Simulation summary

formula & system & method & remark & harmonic frequency [1/cm] \\
\hline
α-cristobalite SiO$_2$(101) surface with 4.9 single silanol groups per nm² & band of the O-H stretch of weakly hydrogen-bonded OH bonded to Hf and Si (one mode per cell) at the reacting site after the step O-HfBr3* + H2S → O-HfBr2(SH)* + HBr (earlier: HfBr4 binds at O-H and loses Br as HBr), cell area 1.6 nm² & HSE06-D3(BJ) & such values missed their lab check in r2SCAN+rVV10; the product may have lower forms & 3694 \\